Calculated properties

When trigonal WMoN2 [P-3m1] (under biaxial strain of +3% in the (11-20) plane) is calculated with r²SCAN, the density of states within about 0.4 eV of the Fermi energy is 0.491 states/eV per atom and the ⟨σ_∥⟩ (tension positive) is 20.99 GPa.